Calculated properties

Crystal & Space group & Theory & Result \\
\hline
α-NaHg & - & DFT-r2SCAN & (ρλ)_max (worst transport axis) 33.4 ×10⁻¹⁶ Ω m² \\
tetragonal SrYGa$_2$ & #123 & DFT-r2SCAN & (ρλ)_max (worst transport axis) 30.2 ×10⁻¹⁶ Ω m² \\
monoclinic La$_2$RhAg & #11 & DFT-r2SCAN & (ρλ)_max (worst transport axis) 23.6 ×10⁻¹⁶ Ω m² \\
HfNbMn2 & I4/mmm & DFT-r2SCAN & (ρλ)_max (worst transport axis) 31.5 ×10⁻¹⁶ Ω m² \\
tetragonal YSc$_2$Mg$_3$ & #123 & DFT-r2SCAN & (ρλ)_max (worst transport axis) 16.9 ×10⁻¹⁶ Ω m²; spin polarization of the current -1 % \\
tetragonal Ba$_5$Al$_4$Bi$_5$ & #104 & r2SCAN+rVV10 & (ρλ)_max (worst transport axis) 76.3 ×10⁻¹⁶ Ω m² \\
tetragonal LaCeHgO$_2$ & #107 & DFT-r2SCAN & (ρλ)_max (worst transport axis) 65.4 ×10⁻¹⁶ Ω m²; spin polarization of the current -33 % \\
La4Au & I4/m & DFT-r2SCAN & (ρλ)_max (worst transport axis) 20.6 ×10⁻¹⁶ Ω m² \\
tetragonal Hf$_4$CrZn$_3$ & #123 & DFT-r2SCAN & (ρλ)_max (worst transport axis) 63.3 ×10⁻¹⁶ Ω m²; spin polarization of the current -19 % \\
tetragonal MgPtAuIn & #99 & DFT-r2SCAN & (ρλ)_max (worst transport axis) 10.4 ×10⁻¹⁶ Ω m² \\
hexagonal Sc$_3$Co$_2$IrSn$_3$ & #189 & DFT-r2SCAN & (ρλ)_max (worst transport axis) 58.7 ×10⁻¹⁶ Ω m² \\
Cu8Ga & I4/mmm & DFT-r2SCAN & (ρλ)_max (worst transport axis) 8.29 ×10⁻¹⁶ Ω m² \\
tetragonal Yb$_3$Ag$_2$ & #127 & DFT-r2SCAN & (ρλ)_max (worst transport axis) 25.2 ×10⁻¹⁶ Ω m² \\
tetragonal In$_5$GaBi & #123 & DFT-r2SCAN & (ρλ)_max (worst transport axis) 12.4 ×10⁻¹⁶ Ω m² \\
Nb3Fe8Ni & R3m & DFT-r2SCAN & (ρλ)_max (worst transport axis) 20.6 ×10⁻¹⁶ Ω m²; spin polarization of the current 25 % \\
tetragonal Y$_5$P$_4$O & #79 & DFT-r2SCAN & (ρλ)_max (worst transport axis) 39.1 ×10⁻¹⁶ Ω m² \\
rhombohedral CsAg$_4$Mn$_3$Cl$_{12}$ & #155 & r2SCAN+U+rVV10 & (ρλ)_max (worst transport axis) 143 ×10⁻¹⁶ Ω m²; spin polarization of the current 100 % \\
Ba3Pt4Sb4 & Immm & r2SCAN+rVV10 & (ρλ)_max (worst transport axis) 79.1 ×10⁻¹⁶ Ω m² \\
tetragonal VRu$_3$Si$_2$ & #123 & DFT-r2SCAN & (ρλ)_max (worst transport axis) 53.5 ×10⁻¹⁶ Ω m²; spin polarization of the current 20 % \\
orthorhombic La$_{12}$AlGe$_5$ & #71 & DFT-r2SCAN & (ρλ)_max (worst transport axis) 62.4 ×10⁻¹⁶ Ω m²; spin polarization of the current -16 % \\
rhombohedral Cu$_3$Zn$_2$ & #166 & DFT-r2SCAN & (ρλ)_max (worst transport axis) 7.95 ×10⁻¹⁶ Ω m² \\
tetragonal ScMnNiGe$_2$ & #119 & DFT-r2SCAN & (ρλ)_max (worst transport axis) 37.1 ×10⁻¹⁶ Ω m² \\
tetragonal Ba$_2$Zn$_3$GaAl$_4$ & #115 & DFT-r2SCAN & (ρλ)_max (worst transport axis) 34.0 ×10⁻¹⁶ Ω m² \\
hexagonal LaRhPdIn & #187 & DFT-r2SCAN & (ρλ)_max (worst transport axis) 25.9 ×10⁻¹⁶ Ω m² \\
monoclinic Co$_8$Ni$_3$ & #12 & DFT-r2SCAN & (ρλ)_max (worst transport axis) 8.62 ×10⁻¹⁶ Ω m²; spin polarization of the current 65 % \\
tetragonal CaYCu$_2$ & #123 & DFT-r2SCAN & (ρλ)_max (worst transport axis) 12.7 ×10⁻¹⁶ Ω m² \\
orthorhombic Co$_3$Ni$_4$Pt$_4$ & #71 & DFT-r2SCAN & (ρλ)_max (worst transport axis) 13.0 ×10⁻¹⁶ Ω m²; spin polarization of the current 53 % \\
Ba3Rh4Sn16 & I4/mmm & DFT-r2SCAN & (ρλ)_max (worst transport axis) 29.2 ×10⁻¹⁶ Ω m² \\
tetragonal AuSn$_3$ & #139 & DFT-r2SCAN & (ρλ)_max (worst transport axis) 36.6 ×10⁻¹⁶ Ω m² \\
orthorhombic YSn$_4$ & #74 & DFT-r2SCAN & (ρλ)_max (worst transport axis) 18.4 ×10⁻¹⁶ Ω m² \\
orthorhombic NbCuZnGa & #47 & DFT-r2SCAN & (ρλ)_max (worst transport axis) 19.3 ×10⁻¹⁶ Ω m² \\
rhombohedral ScPSe$_3$ & #148 & r2SCAN+rVV10 & (ρλ)_max (worst transport axis) 188 ×10⁻¹⁶ Ω m² \\